## Pb<sub>4</sub>SnSTe<sub>4</sub> [C2/m, no. 12], neutral Sn<sub>i</sub>, 30-atom cell
HSE results
calculated largest E<sub>g</sub> near the Fermi energy: 0.306 eV
calculated energy of the lowest unoccupied state relative to the highest occupied state: 0.062 eV

## Ti<sub>5</sub>AlSb<sub>2</sub> [C2/c, no. 15]
r²SCAN results
lattice constant a: 11.68 Å
lattice parameter b: 10.46 Å
c-axis length: 5.210 Å

## Hf<sub>2</sub>TiPt<sub>9</sub> [P4/mmm, no. 123], neutral V<sub>Hf</sub>, 48-atom cell, from the pure elements
optPBE-vdW results
remark: doubtful: it includes the strain energy of another functional's geometry
ΔE<sub>f</sub>: 3.28 eV

## NbReS<sub>2</sub>Te<sub>2</sub> [Imm2, no. 44]
HSE results
DOS within ~0.4 eV of E<sub>F</sub>: 0.399 states/eV per atom

## YLu2Sc3Pd6 [Immm]
PET-MAD-S 1.6 (machine-learned potential) results
formation energy: -0.92 eV atom⁻¹

## BaCaCdAsBi (010) surface [Cmc2<sub>1</sub>, no. 36], 9.3 Å film
GGA-PBEsol results
workfunction: 2.34 eV

## HfGeTe [P4/nmm, no. 129]
HSE results
remark: doubtful: it includes the strain energy of another functional's geometry
formation energy: -0.78 eV atom⁻¹

## NaScBi<sub>2</sub>O<sub>6</sub> [R3, no. 146], neutral Sc<sub>Bi</sub> (site 2 of 2), 30-atom cell, from the pure elements
GGA-PBEsol results
ΔE<sub>f</sub>: -5.53 eV

## Ta<sub>6</sub>Mo<sub>5</sub>Co [Immm, no. 71], neutral C<sub>i</sub>, 24-atom cell
r²SCAN results
DOS within ~0.4 eV of E<sub>F</sub>: 0.565 states/eV per atom

## SnSi<sub>2</sub>As<sub>4</sub> [P-42m, no. 111], Al<sub>Sn</sub>, 1 in 4
r²SCAN results
lattice constant a: 5.338 Å
c-axis length: 5.752 Å
average distance from the dopant site to its 4 nearest neighbors: 2.480 Å
change in average atomic volume: -1.862 %

## Hf<sub>6</sub>VZn<sub>5</sub> (010) surface [Cmmm, no. 65], 13.9 Å film
GGA-PBEsol results
workfunction: 4.19 eV

## Sc2SnS4 [P4/mmm]
PET-OMat-S (machine-learned potential) results
formation energy: -1.24 eV atom⁻¹